First-principles data

With r2SCAN+rVV10, we obtain for the reaction SiH2Cl2 → SiH2Cl* + Cl* (dissociative adsorption) on bare W(110) (1.13 nm² cell) (remark: this method missed its lab check on barriers; a barrierless path may exist; a lower path may exist) an E_a (relative to the adsorbed state) of 0.05 eV, an E_TS relative to separated reactants of -3.09 eV and an activation energy for the back reaction of 0.88 eV.
With HSE06-D3(BJ)//r2SCAN+rVV10, we obtain for the reaction SiH4(g) → SiH3* + H* (dissociative adsorption) at the two atoms of the upper terrace's last dimer (bare Si and bare Si) on stepped Si(001)-(2×1) with rebonded SB steps, H-terminated except at the reaction site (cell cross-section 4.73 nm² parallel to the surface) (remark: r2SCAN+rVV10 missed its lab check on barriers) an E_a (relative to the adsorbed state) of 0.22 eV, an E_TS relative to separated reactants of -0.12 eV, an activation energy for the back reaction of 2.22 eV and an E_a,overall (largest energy increase from any state to a later one) of 0.22 eV.
With rev-vdW-DF2//r2SCAN+rVV10, we obtain for the reaction O-AlMe(OiPr)* + O3 → O-AlMe(OCMe2-OOOH)* (oxidant's insertion; following O-H* + AlMe2(OiPr) → O-AlMe(OiPr)* + CH4; the grafted Al is bonded to one O and one OH of the surface) on α-cristobalite SiO2(101) with 4.9 single silanols per nm² (1.63 nm² cell) (remark: not checked against measurements; a lower path may exist; a spin crossing wasn't calculated; one determinant describes ozone poorly; the saddle covers only part of the step) an E_a (relative to the adsorbed state) of 0.51 eV and an E_TS relative to separated reactants of 0.15 eV.
With rev-vdW-DF2//r2SCAN+rVV10, we obtain for the reaction GaMe3 → GaMe2* + Me* (dissociative adsorption) on bare Mo(110) (1.12 nm² cell) (remark: r2SCAN+rVV10 missed its lab check on barriers) an E_a (relative to the adsorbed state) of 0.09 eV, an E_TS relative to separated reactants of -1.56 eV and an activation energy for the back reaction of 0.96 eV.
Calculations on the etch step (*N)2SiF2 + HF(g) + NH3(g) → (*N)SiF3 + *NH + NH3(g) (HF breaking the Si-N back bond, with NH3 as the proton's relay; once the site has reacted with 1 HF) on amorphous Si3N4 with 4.3 NH2 and 4.3 NH per nm² (at the Si that starts bonded to F at 1.59, F at 1.61, N at 1.73 and N at 1.75 Å, whose 1.75 Å bond breaks, 1.16 nm² cell) with RPBE//r2SCAN+rVV10 (remark: r2SCAN+rVV10 missed its lab check on barriers; a lower path may exist; its edge-sharing tetrahedra may be unusually reactive; one patch of a glass that a learned potential made; one site of one small amorphous model; the surface is metastable, as it has a lower form) yield a forward barrier from the adsorbed state of 1.69 eV, a TS energy relative to isolated reactants of 1.06 eV and a reverse barrier height measured from the adsorbed product state of 2.26 eV.
Calculations on the reaction Si2H6(g) → SiH3* + SiH3* (dissociative adsorption; the two halves go to the two atoms of one dimer) at whichever two nearby dimer atoms give the lowest path (bare Ge and bare Ge) on clean Ge(001)-2×1 (2.56 nm² cell) with HSE06-D3(BJ)//r2SCAN+rVV10 (remark: r2SCAN+rVV10 missed its lab check on barriers; a lower path may exist) yield an E_a (relative to the adsorbed state) of 1.05 eV, an E_TS relative to separated reactants of 0.30 eV, an activation energy for the back reaction of 2.42 eV and an E_a,overall (largest energy increase from any state to a later one) of 1.05 eV.
Calculations on the reaction RuO3(OH)* + H2 → (RuO3(OH)·H2)* (with its H-H bond parted) on amorphous Al2O3 with 7.2 OH per nm², carrying the product of O-H* + RuO4 → O-RuO3(OH)* (cell footprint 1.11 nm²) with optB88-vdW//r2SCAN+rVV10 (remark: not checked against measurements; one patch of a glass that a learned potential made; the slab has a lower form) yield an activation energy E_a referenced to the adsorbed state of 0.18 eV, an E_TS relative to the separated reactants of 0.04 eV and a ΔE_rxn (separated reactants → adsorbed products) of -3.08 eV.
Calculations on the reaction O-H* + SiMe3(NMe2) → O-SiMe3* + HNMe2 (first ligand exchange) on hydroxylated monoclinic-phase HfO2 (-111), OH site density 2.3 per nm² terminal plus 2.3 per nm² bridging (cell cross-section 1.31 nm² parallel to the surface) with ωB97M-V//r2SCAN+rVV10 (remark: r2SCAN+rVV10 missed its lab check on barriers; other bonds change too; the barrier may be largely the molecule's release from another site) yield an E_a (relative to the adsorbed state) of 0.77 eV, an E_TS relative to separated reactants of -0.56 eV, an activation energy of the reverse reaction starting from the adsorbed products of 1.04 eV and an overall reaction barrier, maximum energy rise from any state to a subsequent state, including product desorption of 0.77 eV.
Calculations on the reaction Cl* + H* → HCl(g) (recombinative desorption) at neighbouring atoms of two dimers in one row (Si-Cl and Si-H) on otherwise clean Si0.5Ge0.5(001)-2×1 (cell cross-section 2.46 nm² parallel to the surface) with HSE06-D3(BJ)//r2SCAN+rVV10 (remark: r2SCAN+rVV10 missed its lab check on barriers; no saddle was found; one random arrangement of the alloy) yield a barrier height of 2.57 eV.
With r2SCAN+rVV10, we obtain for the reaction Mo(MeCp)(CO)2(NO) → O* + C8H7MoNO2* (Mo(MeCp)(CO)2(NO) = dicarbonyl(methylcyclopentadienyl)(nitrosyl)molybdenum) on clean (001) surface of C54-type TiSi2 (cell footprint 1.57 nm²) (remark: this method missed its lab check on barriers; other bonds change too; the adsorbed molecule has a nearly broken bond; the slab has a lower form) an activation energy E_a referenced to the adsorbed state of 0.16 eV.
With r2SCAN+rVV10, we obtain for the etch step *RuBr + *Br → RuBr2(g) (the Ru is an adatom, and takes Br from the terrace) on (0001) surface of ruthenium carrying 4.0 Br per nm² on the terrace (simulation cell with a 1.01 nm² cross-section parallel to the surface) (remark: not checked against measurements; a higher saddle may lie on the way) an activation energy barrier of 0.48 eV and an E_a,rev (from the adsorbed products) of 0.41 eV.